Simulation summary

Formula & Symmetry & Method & Density [g/cm³] & Energy above competing phases [meV/atom] & Cohesive energy [eV/atom] & experiment \\
\hline
manganese(II) metaphosphate (MnP2O6) & C2, monoclinic & r2SCAN+rVV10 & 2.97 & 48 & 5.37 & MnP2O6 (amorphous): density = 2.92 g/cm³ (melt-quenched glass) \\